Calculated properties

Compound	Theory	Remark	ETS relative to the gas-phase reactant [eV]
splitting of adsorbed TaBr₅ into adsorbed TaBr₄ and one bromine adatom on the nitrogen-terminated (101̄1) plane of epsilon-phase TaN	optB88-vdW//rev-vdW-DF2	the same calculation in rev-vdW-DF2 missed its lab check; it probably has a faster way to split; a reactant or product has no intact minimum	-4.53